r2SCAN gives lithium tungstate-I a formation energy of -2.4 eV/atom. When it is measured, the formation enthalpy is -1603 kJ/mol, or -2.373 eV/atom.
PET-OMat (a learned potential that was trained on PBE), at its own relaxed structure and not DFT's predicts that HfAg (P4/nmm, tetragonal) has a formation energy of -0.1 eV/atom.
optB86b-vdW gives zinc selenite (Pbca, orthorhombic) a formation energy of -1.2 eV/atom. When ZnSeO3 (α) is measured, the formation enthalpy is -636.8 kJ/mol (single crystal, 298.15 K, solution calorimetry).
PBE+D3 predicts that high-temperature Ru2Ge3 has a formation energy of -0.4 eV/atom.